[r2SCAN+rVV10] BiBaAs (P2_1/m): density of states at the Fermi level with spin-orbit coupling = 0.36 per eV per atom
[r2SCAN+rVV10] Ge4SbTe5 (Immm): density of states at the Fermi level with spin-orbit coupling = 0.38 per eV per atom
[r2SCAN+rVV10] CdIn4Sb4Se (R3m): density of states at the Fermi level with spin-orbit coupling = 0.002 per eV per atom
[r2SCAN meta-GGA] La2Pt6SnSi (Pmmn): density of states at the Fermi level with spin-orbit coupling = 0.55 per eV per atom
[r2SCAN+rVV10] Na3OsBr8 (C222): density of states at the Fermi level with spin-orbit coupling = 0.59 per eV per atom
[r2SCAN meta-GGA] Ca2IrGe3 (Fmmm): density of states at the Fermi level with spin-orbit coupling = 0.53 per eV per atom
[r2SCAN meta-GGA] Zn2PtBa6 (P2_1/c): density of states at the Fermi level with spin-orbit coupling = 0.90 per eV per atom
[r2SCAN meta-GGA] Co4TaSc3 (Pmmm): density of states at the Fermi level with spin-orbit coupling = 0.32 per eV per atom, cohesive energy including spin-orbit coupling = 5.06 eV/atom
[r2SCAN meta-GGA] Sn2InBa2 (C2/m): density of states at the Fermi level with spin-orbit coupling = 0.16 per eV per atom
[r2SCAN meta-GGA] Ga3RhHf2 (P6_3/mmc): density of states at the Fermi level with spin-orbit coupling = 0.30 per eV per atom
[r2SCAN meta-GGA] half-Heusler RhMnSb: density of states at the Fermi level with spin-orbit coupling = 0.58 per eV per atom
[r2SCAN meta-GGA] Pt3Cu2Au (Fddd): density of states at the Fermi level with spin-orbit coupling = 0.45 per eV per atom